Calculated properties

Formula	Symmetry	Method	Maximum local magnetic moment [μB]	Volume magnetization μ0M [T]	Energy change from FM to the most stable non-FM ordering [meV per magnetic atom]
Cu3VO4 (copper(I) orthovanadate)	Pnnm, No. 58	r²SCAN+U	0.90	0.00	-4